First-principles data

According to r2SCAN+rVV10, SnPdS<sub>4</sub> (P2/m) has a shear modulus of elasticity of 25.2 GPa, a Young's modulus of elasticity of 63.0 GPa, a lateral contraction ratio ν of 0.25, a density ρ of 4.75 g/cm3, a bulk modulus under hydrostatic loading of 27.5 GPa and a universal anisotropy index (5G_V/G<sub>R</sub> + K<sub>V</sub>/K<sub>R</sub> − 6) of 5.9. At the r2SCAN meta-GGA level, Nb<sub>2</sub>TiBaO<sub>8</sub> (C2/m) shows a shear modulus of elasticity of 27.2 GPa, a Young's modulus of elasticity of 67.7 GPa, a lateral contraction ratio ν of 0.25, a density ρ of 4.16 g/cm3, a bulk modulus under hydrostatic loading of 33.5 GPa and a universal anisotropy index (5G_V/G<sub>R</sub> + K<sub>V</sub>/K<sub>R</sub> − 6) of 2.1. At the r2SCAN meta-GGA level, In<sub>4</sub>CuMg<sub>5</sub> (P4/mmm) shows a shear modulus of elasticity of 16.1 GPa, a Young's modulus of elasticity of 43.7 GPa, a lateral contraction ratio ν of 0.36, a density ρ of 5.05 g/cm3, a bulk modulus under hydrostatic loading of 50.9 GPa and a universal anisotropy index (5G_V/G<sub>R</sub> + K<sub>V</sub>/K<sub>R</sub> − 6) of 1.3. According to r2SCAN meta-GGA, Rh<sub>3</sub>Sm<sub>2</sub>Ge<sub>5</sub> (Ibam) has a shear modulus of elasticity of 50.7 GPa, a Young's modulus of elasticity of 135 GPa, a lateral contraction ratio ν of 0.33, a density ρ of 8.95 g/cm3, a bulk modulus under hydrostatic loading of 132 GPa and a universal anisotropy index (5G_V/G<sub>R</sub> + K<sub>V</sub>/K<sub>R</sub> − 6) of 0.61.